{"compound": "GaMgTi", "space_group": "P6_3/mmc", "method": "PET-MAD-S 1.6 (machine-learned potential)", "mean atomic volume [A^3/atom]": 17.1}